First-principles data

Within mBJ, Sc$_{5}$YN$_{6}$ (space group P2/m) is found to have a hole mass (harmonic mean over directions) of 0.383 m_e.

Within r²SCAN, ZrHfBa$_{2}$O$_{6}$ (space group P4/mmm) (remark: doubtful) is found to have a hole mass (harmonic mean over directions) of 1.261 m_e.

Cs2PbGeI6 (space group P4/m) was studied in revPBE+D3(BJ), where its hole mass (harmonic mean over directions) equals 0.154 m_e.

cubic TiBaO$_{3}$ was studied in PBE (remark: doubtful), where its hole mass (harmonic mean over directions) equals 1.197 m_e.

SnNiBr$_{6}$ (space group R3) was studied in PW91 (remark: doubtful), where its hole mass (harmonic mean over directions) equals 2.814 m_e.

WHfO$_{5}$ (space group Pm) was studied in PBEsol, where its hole mass (harmonic mean over directions) equals 2.155 m_e.

In3Al2As5 (space group Imm2) was studied in PBE (remark: doubtful: the gap is so narrow that the bands may be inverted), where its hole mass (harmonic mean over directions) equals 0.357 m_e.

AgNa$_{3}$O$_{2}$ (space group R$\bar{3}$c) was studied in PBE+U (remark: doubtful), where its hole mass (harmonic mean over directions) equals 2.721 m_e.

rock salt SrO (space group Fm$\bar{3}$m) was studied in PW91, where its hole mass (harmonic mean over directions) equals 0.900 m_e.

Within r2SCAN+rVV10, Mg$_{2}$SiGeAs$_{4}$ (space group I$\bar{4}$) is found to have a hole mass (harmonic mean over directions) of 0.247 m_e and an energy of mixing from MgGeAs2 and MgSiAs2 in the I-42d structure of -0.487 meV/atom.

Within rev-vdW-DF2, CdSiCl$_{6}$ (space group R3) (remark: doubtful) is found to have a hole mass (harmonic mean over directions) of 2.801 m_e.

AsPS$_{3}$ (space group P2$_{1}$/c) was studied in PBE+D3(BJ), where its hole mass (harmonic mean over directions) equals 1.142 m_e.

Within mBJ, Hf2ZrSnO8 (space group I-42m) is found to have a hole mass (harmonic mean over directions) of 1.892 m_e.

Within PBE, Cd$_{2}$SiGeO$_{6}$ (space group R$\bar{3}$) is found to have a hole mass (harmonic mean over directions) of 1.935 m_e.

Within LDA, Mo$_{4}$SSe$_{4}$Te$_{3}$ (space group Pm) is found to have a hole mass (harmonic mean over directions) of 1.334 m_e.

Within PBE, a sheet of In3Al2GaSe6 is found to have a hole mass (harmonic mean over directions) of 2.716 m_e.

Within r²SCAN, Al3InGa2As6 (space group P1) is found to have a hole mass (harmonic mean over directions) of 0.217 m_e.

Within PBE, NaSc3HgSb3As (space group R3m) (remark: doubtful: the gap is so narrow that the bands may be inverted) is found to have a hole mass (harmonic mean over directions) of 0.524 m_e.

Within PBEsol, Hg$_{2}$As$_{3}$I (space group C2/c) (remark: doubtful) is found to have a hole mass (harmonic mean over directions) of 0.705 m_e.

Within r²SCAN, GaAlLa$_{2}$O$_{6}$ (space group R$\bar{3}$) (remark: doubtful) is found to have a hole mass (harmonic mean over directions) of 1.671 m_e.

Within PBEsol, Ga$_{3}$ScO$_{6}$ (space group R$\bar{3}$) (remark: doubtful) is found to have a hole mass (harmonic mean over directions) of 2.239 m_e.

Sb$_{2}$S$_{3}$ (space group Pnma) was studied in PBE+D3, where its hole mass (harmonic mean over directions) equals 0.902 m_e.

TaAlPbBaO$_{6}$ (space group F$\bar{4}$3m) was studied in PBEsol, where its hole mass (harmonic mean over directions) equals 0.850 m_e, its shear modulus (Hill average) equals 101.6 GPa, its Young's modulus (Hill average) equals 256.9 GPa, its highest zone-centre vibration of the computed cell equals 797.1 cm⁻¹, its energy of mixing from Ba2AlTaO6 and Pb2AlTaO6 in the Fm-3m structure equals 1.633 meV/atom and its Poisson's ratio (Hill average) equals 0.264.

Within PBEsol, Zn$_{3}$CdS$_{3}$Se (space group R3m) is found to have a hole mass (harmonic mean over directions) of 0.335 m_e.